Computed values

Task: estimate the DFT-PBE result for Au5Sr [P6/mmm] (-1.5% [0001] uniaxial strain).
Answer: lowest optical phonon at the zone centre (negative if imaginary) 42.41 cm⁻¹

Q: What does MACE-MPA-0 (machine-learned potential) give for Al2Ga2GeO8 [C2/m]?
A: The lowest optical phonon at the zone centre (negative if imaginary) is 142.4 cm⁻¹.

Task: estimate the SevenNet-0 (machine-learned potential) result for YKF4 [R-3m].
Answer: lowest optical phonon at the zone centre (negative if imaginary) 85.14 cm⁻¹

Q: What does MACE-MPA-0 (machine-learned potential) give for BiNaSe2 [R3m]?
A: The lowest optical phonon at the zone centre (negative if imaginary) is 42.23 cm⁻¹.

Q: What does PET-OMAD-S (machine-learned potential) give for a sheet of ZrSeTe (on the lattice of MoSeTe)?
A: The lowest optical phonon at the zone centre (negative if imaginary) is 56.44 cm⁻¹.

Task: estimate the MACE-MPA-0 (machine-learned potential) result for Ga2AlN2As [I-4m2] (remark: doubtful: it relaxed to a cell whose proportions differ from the given one's by over 8%).
Answer: lowest optical phonon at the zone centre (negative if imaginary) 84.40 cm⁻¹

Q: What does PET-MAD-S 1.6 (machine-learned potential) give for Ge5C3 [Pmm2]?
A: The lowest optical phonon at the zone centre (negative if imaginary) is 111.6 cm⁻¹.

Task: estimate the PET-OMat-S+D3(BJ) (machine-learned potential) result for SnZrBa2O6 [P4/mmm] (+1% biaxial strain in (001), no Poisson relaxation).
Answer: lowest optical phonon at the zone centre (negative if imaginary) 82.90 cm⁻¹

Q: What does PW91 give for SnMgN2 [R3m]?
A: The lowest optical phonon at the zone centre (negative if imaginary) is 114.7 cm⁻¹.

Q: What does SevenNet-l3i5 (machine-learned potential) give for 2H-SiC [P63mc] (-0.5% uniaxial strain along [11-20])?
A: The lowest optical phonon at the zone centre (negative if imaginary) is 236.0 cm⁻¹.

Task: estimate the DFT-PBEsol result for WNb [Cmmm] (uniaxially strained by +1.5% along [010], zero transverse strain).
Answer: lowest optical phonon at the zone centre (negative if imaginary) 169.3 cm⁻¹

Task: estimate the SevenNet-l3i5 (machine-learned potential) result for NbBiLi2S6 [R-3].
Answer: lowest optical phonon at the zone centre (negative if imaginary) -69.29 cm⁻¹

Q: What does PET-OMAD-S+D3(BJ) (machine-learned potential) give for Ag2CO3 [P21/m] (+1.5% biaxial strain in the (100) plane)?
A: The lowest optical phonon at the zone centre (negative if imaginary) is 19.13 cm⁻¹.

Q: What does DFT (LDA) give for AlInSb2 [P3m1] (+2% [11-20] uniaxial strain)?
A: The lowest optical phonon at the zone centre (negative if imaginary) is 36.76 cm⁻¹.

Q: What does DFT-PBE give for TiHfPb2O6 [Pmm2] (+0.8% isotropic strain within the (001) plane)?
A: The lowest optical phonon at the zone centre (negative if imaginary) is -87.48 cm⁻¹, the mean electronic relative permittivity is 6.337 and the long-wavelength refractive index (mean over directions) is 2.517.

Task: estimate the MACE-MPA-0 (machine-learned potential) result for Sn2W [P6_222].
Answer: lowest optical phonon at the zone centre (negative if imaginary) 50.94 cm⁻¹

Task: estimate the MACE-MPA-0 (machine-learned potential) result for Co3Ti3GeSi2 [P-62m].
Answer: lowest optical phonon at the zone centre (negative if imaginary) 97.63 cm⁻¹

Task: estimate the DFT-PBEsol result for PbSnSi6 [R3m] (fixed SnGeSi6 cell).
Answer: lowest optical phonon at the zone centre (negative if imaginary) 38.32 cm⁻¹

Task: estimate the DFT-PBE result for Si2GeO6 [C2] (+1.6% biaxial strain in (010), no Poisson relaxation).
Answer: lowest optical phonon at the zone centre (negative if imaginary) 106.2 cm⁻¹

Task: estimate the EAM (force field) result for MoW [Cmmm] (-4.5% biaxial strain in (001), no Poisson relaxation).
Answer: lowest optical phonon at the zone centre (negative if imaginary) 153.0 cm⁻¹

Q: What does DFT-PBE give for cubic perovskite PbCsF3 (-2% isotropic strain within the (001) plane) (remark: doubtful)?
A: The lowest optical phonon at the zone centre (negative if imaginary) is -87.32 cm⁻¹.

Q: What does PET-OMAD-S (machine-learned potential) give for WMoSrBaO8 [I-4]?
A: The lowest optical phonon at the zone centre (negative if imaginary) is 68.54 cm⁻¹.

Q: What does SevenNet-0 (machine-learned potential) give for Ni2Si [I4/mmm] (fixed Pt2Si cell) (remark: doubtful)?
A: The lowest optical phonon at the zone centre (negative if imaginary) is 115.3 cm⁻¹.

Task: estimate the PET-OMat-S (machine-learned potential) result for W3ZrSi4 [Pmm2] (remark: doubtful: it relaxed to a cell whose proportions differ from the given one's by over 8%).
Answer: lowest optical phonon at the zone centre (negative if imaginary) 44.60 cm⁻¹